DFT results

crystal & symmetry & system & functional & remark & result \\
\hline
cubic copper (Cu) & Fm-3m & Ta-P pair (Ta on Cu's site and P on Cu's site), 108-site supercell, 2.52 Å apart, on lattice sites 2.53 Å apart, sharing 4 host neighbours & PBEsol on rescaled r2SCAN geometries & the same calculation in r2SCAN missed its lab check on indium's pairs in Cu and Ag & binding energy of the complex (positive if association is favoured) 0.296 eV \\
CoSi2(111) (bare, Si-Co-Si termination) & - & surface Co atom (bonded to 7 Si, and to I of the adsorbate; 0.5 Å below the adsorbate-free surface's top heavy atom; one of 3 alike) beside reacted SiI4 (split into I2Si (on Co and Si) and 2 × I (on Co and Si)), coverage 0.91 per nm² & r2SCAN+rVV10 & other products may be lower & distance from Co to its nearest bonded Si neighbour 2.25 Å; longest Co–Si bond length 2.38 Å; interatomic distance of the Co-I bond (substrate to adsorbate) 2.67 Å \\
amorphous In-Ga-O with In:Ga = 2:1 & - & In atom (bonded to 6 O at 2.14 to 2.46 Å), defect-free, quenched sample 6 & HSE06 on r2SCAN geometries & such values missed their lab check, which had only other elements; a learned potential made the glass & ¹¹⁵In NMR quadrupolar coupling parameter C_Q -191 MHz \\
free-standing Hf0.5Zr0.5O2 slab (parent phase: tetragonal P42/nmc, orientation: (112), cation layers: 8) & - & indexed on a 3.6 × 3.6 × 5.2 Å cell, Hf and Zr in alternate planes, with 1 × (O replaced by NH) on each face per 37 Å² cell & r2SCAN+rVV10 & not checked against measurements; it may have no barrier to the lower form; only metastable & mean cation q_Bader (cation layer 1 from the surface, two-face average) 2.57 e; mean cation q_Bader (cation layer 2 from the surface, two-face average) 2.62 e; mean cation q_Bader (cation layer 3 from the surface, two-face average) 2.67 e; mean cation q_Bader (cation layer 4 from the surface, two-face average) 2.68 e \\
oxygen vacancy (V_O) in amorphous indium titanium oxide with In:Ti = 5:1 & - & mean over sites & HISS & a learned potential made the glass; leaves out levels buried in the valence band, so may be too shallow; some of its traps are shallow in r2SCAN, and may ionise in a larger cell & occupied Kohn-Sham defect level with respect to the conduction band edge, charge 0 -1.58 eV \\
Si dangling bond (backed by three Si) with N in place of the Si near the interface of SiO2 on Si0.75Ge0.25(001) strained to Si & - & 0.8 Å into the Si0.75Ge0.25 from interface 2 & r²SCAN & one site in one model; not checked against measurements & passivation reaction energy (negative if exothermic) exchanging atoms with N2 molecules and Si (Fermi level at mid-gap of Si0.75Ge0.25) -0.39 eV \\
cassiterite (stannic oxide) & - & Pt at the Sn position (Pt_Sn), charge +1, spin 1/2, about D2h symmetry, nucleus: Pt with 6 O at 1.94 to 2.00 Å, part of the defect and with the most spin & DD-PBE0 on HSE06 geometries & - & site spin magnetisation (Voronoi-cell integration) 0.448 electrons \\
silicon at the Σ11 [1-10](332) symmetrical tilt grain boundary in body-centered cubic tungsten & - & substituting for W, 1.06 solute atoms per nm² & r²SCAN & - & min. Si-W interatomic distance, d_min 2.53 Å; Bader charge of the Si solute -0.53 e; increase in normal expansion over the pure, solute-free grain boundary -0.05 Å \\
cubic ScAl intermetallic & Pm-3m & Zr at the Sc position (Zr_Sc) & r²SCAN & - & net Bader charge of zirconium 0.73 e; local magnetic moment on Zr 0 μ_B; defect relaxation volume -0.1 Å^3; closest Zr-Al contact 2.93 Å; closest Zr-Sc contact 3.35 Å \\
o-hafnium dioxide & Pca2_1 & N at the O position (N_O), charge +2, at a 3-fold site of O, C1 symmetry, local vibrational mode: the only one, mainly a stretch of O-N & r²SCAN & - & proportion of the vibrational mode's kinetic energy localised on the nitrogen of the defect 0.54; fraction of the mode's kinetic energy on one O atom 1.41 Å from the defect N atom 0.45 \\
CoH(PF3)4* → Co(PF3)4* + H* on Si-precovered Co/Si-terminated CoSi(100) (12.8 Si/nm²) & - & 1.56 nm² cell & harmonic transition-state theory on r2SCAN+rVV10//rev-vdW-DF2 & the same calculation in rev-vdW-DF2 missed its lab check on clean surfaces' barriers; no saddle was found on the path; the slab's lower magnetic state isn't used & log10 of the forward rate constant in s⁻¹ at 200 °C 6.0; log10 of the forward rate constant in s⁻¹ at 300 °C 7.3; log10 of the forward rate constant in s⁻¹ at 400 °C 8.3; log₁₀(k_−1/s⁻¹), reverse step, per site with θ = 1 for each reacting adsorbate, T = 300 °C -1.0; reactive sticking coefficient at 300 °C (log10) -4.3 \\
gas-phase protolysis Pt(CH3)CpI2 + HI → PtCpI3 + CH4 & - & - & transition-state theory with Eckart tunneling on ωB97M-V//ωB97X-D3(BJ) & this method missed its lab check on rates & log10 of the ratio of reaction rate to collision rate at 100 °C in the high-pressure limit -24.2; log10 of the ratio of reaction rate to collision rate at 200 °C in the high-pressure limit -20.0; log10 of the ratio of reaction rate to collision rate at 300 °C in the high-pressure limit -17.3; log10 of the ratio of reaction rate to collision rate at 400 °C in the high-pressure limit -15.3 \\
hydroxylated monoclinic ZrO2(-111), with 4.5 bridging OH per nm² & - & surface O atom (bonded to Zr, and to Zr of the adsorbate; 0.6 Å above the adsorbate-free surface's top heavy atom) beside the adsorbed product of the step (O)2Zr(NEtMe)2* + H2O → (O)2Zr(NEtMe)(OH)* + HNEtMe (earlier: Zr(NEtMe)4 binds at O-H and loses NEtMe as HNEtMe, then the grafted group loses NEtMe as HNEtMe to another O-H), coverage 0.75 per nm² & HSE06 ΔSCF on r2SCAN+rVV10 geometries & its lab check passed, but had no case like this; the product may have lower forms & BE(O 1s) relative to E_vac of the surface prior to adsorption (single-line experimental calibration) 533.71 eV; O 1s relative binding energy (substrate line set to zero) -0.92 eV \\
bare MgO(100) & - & etch step SOCl2(g) → Cl (on 1 Mg) + SOCl (on 2 Mg and 1 O), with the surface's Mg-O parted (SOCl2 breaking its S-Cl bond), 1.41 nm² cell & r2SCAN+rVV10 & not checked against measurements & reactant adsorption energy (negative if bound) -0.79 eV; E_rxn (product minus isolated reactants) -1.47 eV \\
clean Ru(0001) & - & band of the symmetric Ru-F stretch of F bonded to three Ru (3 modes per cell) at the reacting site after the step WF4* → WF3* + F* (earlier: WF6 dissociates at its bond to F, then the fragment gives F to the face), 1.0 nm² cell & rev-vdW-DF2 & such values missed their lab check in r2SCAN+rVV10; the product may have lower forms & intensity-weighted band center in the harmonic approximation 379 cm^-1 \\
tetragonal strontium titanium oxide & I4/mcm & vanadium at the Ti position, charge 0, spin 1/2, about C1 symmetry, nucleus: O with 1 Ti at 1.89 Å, 1 V at 1.99 Å and 2 Sr at 2.68 to 2.74 Å, 1.99 Å from the atom with the most spin, mean of 2 alike & DD-PBE0 on HSE06 geometries & some of the distortion may be the host's own & isotropic part of the ¹⁷O hyperfine tensor 2.90 MHz; anisotropic ¹⁷O hyperfine coupling constant b (A∥ = a + 2b) -2.73 MHz; ¹⁷O quadrupolar coupling constant CQ -1.81 MHz; site spin magnetisation (Voronoi-cell integration) 0.015 electrons \\
amorphous In-Ga-O with In:Ga = 1:5 & - & O atom (neighbours Ga at 1.86 Å (which has 4 O), Ga at 1.94 Å (6 O), In at 2.13 Å (6 O)), defect-free, quenched sample 8, 1 eV broadening, energy scale calibrated to ZnO's measured peak & r2SCAN with a full core hole & such values missed their lab check; a learned potential made the glass & O K-edge onset energy (σ = 0.25 Mb) 532.03 eV; O K-edge XAS centroid (528–548 eV) 538.81 eV; oxygen K-edge absorption peak energy (1st of 3 peaks) 534.0 eV; O K-edge absorption peak energy (2nd of 3 peaks) 538.0 eV; O K-edge absorption peak energy (3rd of 3 peaks) 544.2 eV \\
monoclinic gallia & - & Ca at the Ga position paired with In at the Ga position (Ca_Ga–In_Ga), charge +1, spin 1, on the Ga site with 6 O at a mean 2.00 Å and the Ga site with 6 O at a mean 2.00 Å, about C1 symmetry, nucleus: O with 2 Ga at 1.90 to 2.07 Å and 1 Ca at 2.31 Å, 3.67 Å from the atom with the most spin & HSE & - & smallest-magnitude principal value of the ¹⁷O hyperfine tensor 34.7 MHz; ¹⁷O principal hyperfine coupling constant (middle by magnitude) 36.1 MHz; ¹⁷O A-tensor eigenvalue of largest magnitude -153 MHz; core spin-polarisation contribution to A_iso(¹⁷O) 53.2 MHz \\
Mo at the metal/ceramic-type coincidence boundary joining Cu(111) to the Si-terminated (111) face of 3C-SiC & - & one solute atom per 0.72 nm², matched at 13:9 surface cells, rotated by 13.9°, SiC strained by -1.4% and -1.4% & GGA-PBEsol & the same calculation in r2SCAN missed its lab check; an idealized interface, with no sites tried inside the SiC; the conductor would break within itself first & Rice-Wang change in work of separation per solute atom, solute on the Cu fracture surface (negative if embrittling) 1.08 eV \\
gas-phase dissociation SiF3(hmds) → SiF2(hmds) + F & - & hmds: bis(trimethylsilyl)amido & B2GP-PLYP-D3(BJ)//ωB97X-D3(BJ) & not checked against measurements & BDE at 0 K 6.99 eV \\
the reaction Mo((CH3)3CN)2(NH)* → Mo((CH3)3CNH)((CH3)3CN)N* on Mo/N-terminated β-Mo2N(001) & - & - & rev-vdW-DF2 & this method puts whole depositions too far uphill & ΔE of reaction with adsorbates at infinite separation 0.16 eV \\
substitutional Ni on the W site next to Se vacancy in freestanding 2H-WSe2 monolayer & - & - & HSE & a hybrid suits the metal reservoir poorly; a lower bound, as the guest's own compounds aren't counted; not checked against measurements & neutral dopant formation energy in W-rich conditions with fcc Ni as the dopant reference 3.97 eV; neutral dopant formation energy in Se-rich conditions with fcc Ni as the dopant reference 2.99 eV \\
a Si vacancy near the interface of HfSiO4 on Si(001) & - & 4.6 Å into the Si from interface 1, the upper (001) face of Si against HfSiO4, at a site bonded to 4 Si & TASK & one site in one model; a nearby site is lower; a lower state of another sort isn't counted; not converged with the cell's size; the same calculation in HSE06 missed its lab check & 0/-1 trap level above the silicon valence band edge 0.63 eV; -1/-2 trap level above the silicon valence band edge 0.93 eV \\
bilayer of MoSiGeN4 (N-Si-N-Mo-N-Ge-N from the bottom) in AbBcBbA AcCbCcA stacking & - & sites lettered from the bottom, anions in capitals & optB86b-vdW & not checked against measurements & ΔE vs. AbBcBbA BaAcAaB stacking 80.06 meV per unit cell; vdW gap d_vdW (atomic plane to atomic plane) 3.419 Å; change in electrostatic potential from the bottom vacuum to the top vacuum -1039.6 mV \\